## 2H delafossite silver aluminate, neutral vacancy on the O sublattice (V_O), μ_O at the O-rich limit
r2SCAN results
defect formation energy: 5.04 eV